{"formula": "NiAg8", "sg": "I4/mmm", "xc": "PBEsol", "shear modulus (Hill average) [GPa]": 38.62, "Young's modulus (Hill average) [GPa]": 105.2, "elastic constant C11 [GPa]": 185.3, "elastic constant C12 [GPa]": 77.91, "elastic constant C13 [GPa]": 114.4, "elastic constant C33 [GPa]": 152.1}
{"formula": "In₃AlP₂Sb₂", "sg": "Cm", "xc": "PET-MAD-S 1.6 (machine-learned potential)", "shear modulus (Hill average) [GPa]": 27.24, "Young's modulus (Hill average) [GPa]": 70.13, "highest zone-centre vibration of the computed cell [cm⁻¹]": 393.5, "energy relative to the Fmm2 order [meV/atom]": -18.69, "Poisson's ratio (Hill average)": 0.287, "Vickers hardness (empirical estimate) [GPa]": 4.113}
{"formula": "La₄SbP₂Se", "sg": "P2/m", "xc": "PET-OMAD-S (machine-learned potential)", "shear modulus (Hill average) [GPa]": 31.27, "Young's modulus (Hill average) [GPa]": 81.58, "Poisson's ratio (Hill average)": 0.304, "longitudinal speed of sound in a polycrystal [km/s]": 4.344, "transverse speed of sound in a polycrystal [km/s]": 2.303, "elastic Debye temperature [K]": 250.0}
{"formula": "TaWTi₂C₄", "sg": "C2/m", "xc": "PET-OMat-S (machine-learned potential)", "shear modulus (Hill average) [GPa]": 183.0, "Young's modulus (Hill average) [GPa]": 452.9, "Poisson's ratio (Hill average)": 0.237, "longitudinal speed of sound in a polycrystal [km/s]": 7.278, "transverse speed of sound in a polycrystal [km/s]": 4.270, "elastic Debye temperature [K]": 643.2}
{"formula": "Rh₄CoNiAl₆", "sg": "C2/m", "xc": "MACE-MPA-0 (machine-learned potential)", "shear modulus (Hill average) [GPa]": 95.00, "Young's modulus (Hill average) [GPa]": 244.8, "Poisson's ratio (Hill average)": 0.288, "longitudinal speed of sound in a polycrystal [km/s]": 6.601, "transverse speed of sound in a polycrystal [km/s]": 3.599, "elastic Debye temperature [K]": 507.7}
{"formula": "Sc₈Au₆CdIn", "sg": "C2/m", "xc": "PET-OMAD-S (machine-learned potential)", "shear modulus (Hill average) [GPa]": 35.59, "Young's modulus (Hill average) [GPa]": 95.39, "Poisson's ratio (Hill average)": 0.340, "longitudinal speed of sound in a polycrystal [km/s]": 3.944, "transverse speed of sound in a polycrystal [km/s]": 1.941, "elastic Debye temperature [K]": 241.3}
{"formula": "Cd₄SeTe₃", "sg": "P3m1", "xc": "SevenNet-0 (machine-learned potential)", "shear modulus (Hill average) [GPa]": 9.77, "Young's modulus (Hill average) [GPa]": 26.85, "elastic constant C11 [GPa]": 48.74, "elastic constant C12 [GPa]": 30.82, "elastic constant C13 [GPa]": 26.78, "elastic constant C33 [GPa]": 55.50}
{"formula": "In₆N₄PAs", "sg": "P3m1", "xc": "N12", "shear modulus (Hill average) [GPa]": 36.84, "Young's modulus (Hill average) [GPa]": 97.56, "elastic constant C11 [GPa]": 141.7, "elastic constant C12 [GPa]": 65.49, "elastic constant C13 [GPa]": 63.29, "elastic constant C33 [GPa]": 167.1}
{"formula": "LiNbRhAl", "sg": "F-43m", "xc": "optB88-vdW", "shear modulus (Hill average) [GPa]": 80.31, "Young's modulus (Hill average) [GPa]": 204.8, "elastic constant C11 [GPa]": 216.8, "elastic constant C12 [GPa]": 119.2, "elastic constant C44 [GPa]": 112.2, "Poisson's ratio (Hill average)": 0.275}
{"formula": "Cd2Hg2STe3", "sg": "P3m1", "xc": "Stillinger-Weber (force field)", "shear modulus (Hill average) [GPa]": 19.05, "Young's modulus (Hill average) [GPa]": 50.39, "elastic constant C11 [GPa]": 75.13, "elastic constant C12 [GPa]": 36.59, "elastic constant C13 [GPa]": 31.33, "elastic constant C33 [GPa]": 76.99}
{"formula": "TaNi₂Pd", "sg": "Pmmn", "xc": "PET-OMat-S (machine-learned potential)", "shear modulus (Hill average) [GPa]": 74.48, "Young's modulus (Hill average) [GPa]": 200.8, "Poisson's ratio (Hill average)": 0.348, "longitudinal speed of sound in a polycrystal [km/s]": 5.051, "transverse speed of sound in a polycrystal [km/s]": 2.439, "elastic Debye temperature [K]": 343.5}
{"formula": "HfCo₇", "sg": "P-6m2", "xc": "MACE-MPA-0 (machine-learned potential)", "shear modulus (Hill average) [GPa]": 61.23, "Young's modulus (Hill average) [GPa]": 165.4, "elastic constant C11 [GPa]": 272.9, "elastic constant C12 [GPa]": 162.8, "elastic constant C13 [GPa]": 116.3, "elastic constant C33 [GPa]": 322.0}
{"formula": "Rb₂MnI₆", "sg": "Fm-3m", "xc": "PBEsol", "shear modulus (Hill average) [GPa]": 4.51, "Young's modulus (Hill average) [GPa]": 12.16, "elastic constant C11 [GPa]": 15.83, "elastic constant C12 [GPa]": 12.26, "elastic constant C44 [GPa]": 8.23, "largest spin moment on one atom [μB]": 3.274}
{"formula": "TlAlPo₂", "sg": "I4/mcm", "xc": "PET-MAD-S 1.6 (machine-learned potential)", "shear modulus (Hill average) [GPa]": 11.29, "Young's modulus (Hill average) [GPa]": 29.10, "elastic constant C11 [GPa]": 30.05, "elastic constant C12 [GPa]": 16.30, "elastic constant C13 [GPa]": 16.23, "elastic constant C33 [GPa]": 56.88}
{"formula": "Mn5B2", "sg": "C2/c", "xc": "PET-OMat-S (machine-learned potential)", "shear modulus (Hill average) [GPa]": 105.2, "Young's modulus (Hill average) [GPa]": 268.2, "highest zone-centre vibration of the computed cell [cm⁻¹]": 691.5, "Poisson's ratio (Hill average)": 0.274, "longitudinal speed of sound in a polycrystal [km/s]": 6.737, "transverse speed of sound in a polycrystal [km/s]": 3.759}
{"formula": "Hf₂Zr₃N₄", "sg": "P-3m1", "xc": "SevenNet-l3i5 (machine-learned potential)", "shear modulus (Hill average) [GPa]": 97.08, "Young's modulus (Hill average) [GPa]": 253.7, "elastic constant C11 [GPa]": 383.4, "elastic constant C12 [GPa]": 156.0, "elastic constant C13 [GPa]": 148.0, "elastic constant C33 [GPa]": 307.1}